- hexagonal La2O3, Ge(La) center, q = -3: DFT-r2SCAN (remark: such values missed their lab check, which had only other elements) initial-state La 3d binding-energy shift from the perfect crystal (mean over 2 atoms 3.5 Å from the defect's centre) -0.03 eV, initial-state La 3d binding-energy shift from the perfect crystal (one atom 3.6 Å from the defect's centre, the 4th highest in value of 4 sorts there) -0.56 eV, initial-state La 3d binding-energy shift from the perfect crystal (one atom 3.6 Å from the defect's centre, the 3rd highest in value of 4 sorts there) -0.46 eV, initial-state La 3d binding-energy shift from the perfect crystal (one atom 3.6 Å from the defect's centre, the 2nd highest in value of 4 sorts there) -0.23 eV, initial-state La 3d binding-energy shift from the perfect crystal (one atom 3.6 Å from the defect's centre, the highest in value of 4 sorts there) 0.00 eV, initial-state La 3d binding-energy shift from the perfect crystal (one atom 4.0 Å from the defect's centre) -0.04 eV